rigid-ion Morse (force field) predicts that tetragonal Ba2 Ca1 O12 Sr1 Ti4 (space group I4/mmm, tetragonal) (remark: doubtful: the cell and its end members may not have kept one structure) has an energy relative to the composition-weighted average of BaSrTi2O6 and BaCaTi2O6 in their P4/mmm forms of 1.696 meV/atom.